DFT results

compound, space group, method, E_form [eV atom⁻¹]
ordered ZrIrSb0.5As0.5, No. 115, DFT-r2SCAN, -1.1